Within r2SCAN, a Ga atom (bonded to 4 O; 3.07 Å from the defect) at interstitial H (charge -1; as H on metal; nearest metals In at 1.7 Å, Ga at 2.3 Å, Ga at 2.7 Å, Ga at 2.9 Å and Ga at 3.0 Å) in amorphous oxide of In and Ga in the atomic ratio 1:5 (remark: not checked against measurements; a learned potential made the glass; usually not the lowest form at this charge; includes a lasting rearrangement of the glass; without the cell's charged background, about 0.2 eV higher per unit of positive charge; with the core hole its sign may differ) is found to have an initial-state Ga 1s core-level binding energy shift relative to the Ga average in the defect-free film of -0.33 eV and a ΔE<sub>B</sub>(Ga 1s, initial state) with respect to the same site in the defect-free cell of -0.39 eV. A Ga atom (bonded to 4 O; to 5 O without the defect; 2.52 Å from the defect) at an O vacancy (charge +2; the missing O was bonded to 1 In and 2 Ga; nearest metals In at 2.4 Å, Ga at 2.5 Å, Ga at 2.6 Å, Ga at 2.8 Å and Ga at 3.2 Å) in amorphous oxide of In and Ga in the atomic ratio 1:2 was studied in r2SCAN (remark: not checked against measurements; a learned potential made the glass; includes a lasting rearrangement of the glass; without the cell's charged background, about 0.2 eV higher per unit of positive charge; with the core hole its sign may differ), where its initial-state Ga 1s core-level binding energy shift relative to the Ga average in the defect-free film equals -0.24 eV and its ΔE<sub>B</sub>(Ga 1s, initial state) with respect to the same site in the defect-free cell equals -0.10 eV. Within r2SCAN, a Ga atom (bonded to 4 O; 3.08 Å from the defect) at an O vacancy holding one H (charge +1; as H on metal; the missing O was bonded to 2 Ga and 1 Zn; nearest metals Ga at 1.7 Å, Zn at 2.0 Å, Ga at 2.5 Å, Zn at 2.9 Å and Ga at 3.1 Å) in amorphous oxide of Ga and Zn in the atomic ratio 2:1 (remark: not checked against measurements; a learned potential made the glass; includes a lasting rearrangement of the glass; without the cell's charged background, about 0.2 eV higher per unit of positive charge; with the core hole its sign may differ) is found to have an initial-state Ga 1s core-level binding energy shift relative to the Ga average in the defect-free film of -0.24 eV and a ΔE<sub>B</sub>(Ga 1s, initial state) with respect to the same site in the defect-free cell of -0.04 eV. Within r2SCAN, a Ga atom (bonded to 5 O; 3.74 Å from the defect) at an O vacancy (charge +2; the missing O was bonded to 3 Ga; nearest metals Ga at 2.2 Å, Ga at 2.5 Å, Ga at 2.5 Å, Ga at 3.0 Å and Ga at 3.6 Å) in glassy Ga<sub>2</sub>O<sub>3</sub> (remark: not checked against measurements; a learned potential made the glass; without the cell's charged background, about 0.2 eV higher per unit of positive charge; with the core hole its sign may differ) is found to have an initial-state Ga 1s core-level binding energy shift relative to the Ga average in the defect-free film of -0.53 eV and a ΔE<sub>B</sub>(Ga 1s, initial state) with respect to the same site in the defect-free cell of -0.19 eV. A Ga atom (bonded to 6 O; 4.00 Å from the defect) at interstitial H (charge -1; as a hydroxyl; nearest metals Ga at 2.4 Å, Ga at 2.6 Å, Zn at 2.7 Å, Ga at 2.8 Å and In at 3.0 Å) in In-Ga-Zn oxide (amorphous, 1:4:1 metal atomic ratio) was studied in r2SCAN (remark: not checked against measurements; a learned potential made the glass; it may ionize in a larger cell; metals trap two of the electrons, and in HSE06 such forms are almost never as stable as charge +1; without the cell's charged background, about 0.2 eV higher per unit of positive charge; with the core hole its sign may differ), where its initial-state Ga 1s core-level binding energy shift relative to the Ga average in the defect-free film equals 0.30 eV and its ΔE<sub>B</sub>(Ga 1s, initial state) with respect to the same site in the defect-free cell equals -0.05 eV. A Ga atom (bonded to 4 O; 2.12 Å from the defect) at an O vacancy (charge +2; the missing O was bonded to 3 Ga; nearest metals Ga at 2.1 Å, Ga at 2.6 Å, Ga at 2.7 Å, Ga at 2.9 Å and Ga at 3.8 Å) in amorphous oxide of Ga and Zn in the atomic ratio 5:1 was studied in r2SCAN (remark: not checked against measurements; a learned potential made the glass; includes a lasting rearrangement of the glass; without the cell's charged background, about 0.2 eV higher per unit of positive charge; with the core hole its sign may differ), where its initial-state Ga 1s core-level binding energy shift relative to the Ga average in the defect-free film equals 0.63 eV and its ΔE<sub>B</sub>(Ga 1s, initial state) with respect to the same site in the defect-free cell equals 0.41 eV.